{"formula": "Rb2YBiSe4", "sg": "P2/m", "case": "at 300 K", "xc": "r2SCAN+rVV10", "frequency below which heat is carried in 100 nm grains (50%) [cm-1]": 48, "frequency below which heat is carried in 100 nm grains (90%) [cm-1]": 115}
{"formula": "TiS", "sg": "#187", "case": "T = 600 K", "xc": "r2SCAN meta-GGA", "cubic forces at classical thermal displacements percent of harmonic": 19, "four phonon percent of heat carrying phonons scattering": 14, "tunnelling percent of conductivity": 0.00}